Task: estimate the ωB97M-V//ωB97X-D3(BJ) result for the gas-phase dissociative ionization e⁻ + SbOCl3 → SbOCl2 + Cl⁺ + 2 e⁻ (remark: not checked against measurements).
Answer: thermochemical threshold at 0 K 15.56 eV

Q: What does r²SCAN-D4//ωB97X-D3(BJ) give for the gas-phase ion-pair formation e⁻ + RhCp(PMe3) → Rh(PMe3)⁺ + Cp⁻ + e⁻ (remark: not checked against measurements; a ground state's spin is unsure)?
A: The thermochemical threshold at 0 K is 7.45 eV.